amorphous Si3N4 with 4.3 NH2 and 4.3 NH per nm², etch step (*N)2SiF2 + HF(g) → (*N)SiF3 + *NH (HF breaking the Si-N back bond, with a neighbouring group of the surface as the proton's relay; once the site has reacted with 1 HF), at the Si that starts bonded to F at 1.59, F at 1.61, N at 1.73 and N at 1.75 Å, whose 1.73 Å bond breaks, 1.16 nm² cell | RPBE//r2SCAN+rVV10 (remark: not checked against measurements; a proton is already shared or passed in the adsorbed state; one patch of a glass that a learned potential made; one site of one small amorphous model; the surface is metastable, as it has a lower form) | E_ads of the reactant (negative if bound): -0.36 eV
the gas-phase oxidative addition Ir(Me-amd)(CO) + H2O → IrH(Me-amd)(OH)(CO), Me-amd: N,N'-dimethylacetamidinate | transition-state theory with Eckart tunneling on PBE0-D3(BJ)//ωB97X-D3(BJ) (remark: the same calculation in ωB97M-V missed its lab check on rates; overstated, as the saddle lies below the reactants; may be far slower at low pressure) | decadic logarithm of the reaction rate constant in cm³ per molecule per second at 100 °C in the high-pressure limit: -9.4 | decadic logarithm of the reaction rate constant in cm³ per molecule per second at 200 °C in the high-pressure limit: -9.9 | decadic logarithm of the reaction rate constant in cm³ per molecule per second at 300 °C in the high-pressure limit: -10.5 | decadic logarithm of the reaction rate constant in cm³ per molecule per second at 400 °C in the high-pressure limit: -10.9